DFT results

PBEsol predicts that an Ir8Ti(110) slab (I4/mmm) (5.7-Å-thick slab) has a workfunction of 5.27 eV.

LDA predicts that a sheet of TaZrHfS6 has a workfunction of 5.47 eV.

vdW-DF3-opt2 predicts that the (100) surface of ZrNiGe (P4/nmm) (13.3 Å film) has a workfunction of 4.18 eV.

HSE12 gives an AuNiPd2(110) slab (P4/mmm) (7.9-Å-thick slab) (remark: doubtful: the cells may be in different spin or electronic states, so their differences needn't come from the stated change) a workfunction of 4.79 eV.

PBEsol predicts that a δ-Al3Pd2(11-20) slab (6.3-Å-thick slab) has a workfunction of 4.67 eV.

HSE03+SOC predicts that an ordered InSe0.5S0.5(100) slab (P2/m) (9.3-Å-thick slab) has a workfunction of 5.05 eV.

LDA predicts that the (11-20) surface of RbCoBiCl6 (P312) (13.4 Å film) has a workfunction of 5.38 eV.

LDA predicts that a GaAg2PdF6(110) slab (P-1) (12.9-Å-thick slab) (remark: doubtful: the cells may differ in a second way, such as a distortion that only some of them made, so their differences needn't come from the stated change) has a workfunction of 6.68 eV.

HSEsol gives an Al5Cu3NiCo(110) slab (P4mm) (4.1-Å-thick slab) (remark: doubtful) a workfunction of 4.78 eV.

LDA predicts that a (110) film of MnTlCs2Cl6 (~8 Å thick, indexed on the ordered crystal's axes) has a workfunction of 5.07 eV.

r²SCAN gives a Ni3Rh(111) slab (Pm-3m) (8.2-Å-thick slab) (remark: doubtful) a workfunction of 4.95 eV.

HISS+SOC predicts that a ZnRh2Ba(11-20) slab (R3m) (8.7-Å-thick slab) has a workfunction of 2.97 eV.

PBEsol gives an Ir2HfMg(110) slab (Fm-3m) (8.9-Å-thick slab) a workfunction of 4.46 eV.

r2SCAN+SOC predicts that an IrCa2Sr(001) slab (Cmcm) (4.6-Å-thick slab) has a workfunction of 2.67 eV.

PBEsol gives a VTiN(100) slab (P4/nmm) (7.5-Å-thick slab) a workfunction of 3.51 eV.

HSE06 gives the (110) surface of Hf5Co4Pd (P4/mmm) (8.8 Å film) a workfunction of 4.02 eV.

HSE06 predicts that a Mo2WGe6(010) slab (Immm) (4.1-Å-thick slab) has a workfunction of 4.54 eV.

PBEsol predicts that a rutile-type CrO2(100) slab (11.0-Å-thick slab) has a workfunction of 6.03 eV.

r²SCAN predicts that the (010) surface of CoNiSi2 (Pmc21) (11.5 Å film) has a workfunction of 4.15 eV.

PBEsol predicts that a (110) film of Pd2NbZr3 (~10 Å slab cut parallel to {110} of the cubic parent structure, with Cu occupying the outermost Pd sites) has a workfunction of 3.93 eV.

r²SCAN predicts that the (010) surface of TiAl2 (Pmmn) (5.6 Å film) has a workfunction of 3.99 eV.

HSE06 predicts that a PtRh4Ti5(110) slab (P4/mmm) (6.1-Å-thick slab) has a workfunction of 4.37 eV.

OFR2 gives a GeSiC(100) slab (I-4m2) (10.0-Å-thick slab) a workfunction of 4.51 eV.

mBEEF gives a CuPtLa2Mg4(010) slab (Amm2) (4.3-Å-thick slab) a workfunction of 2.89 eV.

optB88-vdW predicts that a (101) film of InAu2 (~9 Å thick, outermost In replaced by Bi) has a workfunction of 4.13 eV.

HSE06 predicts that the (100) surface of Ni7Ge2Si (I4/mmm) (3.6 Å film) has a workfunction of 4.79 eV.

HSE06 gives a ZnLaMg(10-10) slab (P-62m) (19.1-Å-thick slab) a workfunction of 2.73 eV.

HSE12s+SOC gives a (110) film of BiAuSr2 (thickness t ≈ 8 Å) a workfunction of 2.94 eV.

r²SCAN predicts that a Zn3Au2Ni(110) slab (P4/mmm) (8.5-Å-thick slab) has a workfunction of 4.86 eV.

GAM gives the (010) surface of ZrGe (Cmcm) (5.0 Å film) a workfunction of 3.35 eV.

r²SCAN gives an Y6C2N(010) slab (C2/m) (5.3-Å-thick slab) a workfunction of 2.95 eV.

rMS-RPBEl gives a VNbHf2N4(010) slab (Cm) (6.2-Å-thick slab) a workfunction of 3.23 eV.